| Formula | Space group | Method | Bulk modulus B [GPa] |
|---|---|---|---|
| NbZrSi2 | Pmc21 | PET-OMAD-S (machine-learned potential) | 155 |
| Mg3PbS2Se2 | Cmmm | AM05 | 61 |
| Hg2MgSe3 | Immm | PET-OMAD-S (machine-learned potential) | 64 |
| PtTiSi | Pnma | SevenNet-l3i5 (machine-learned potential) | 188 |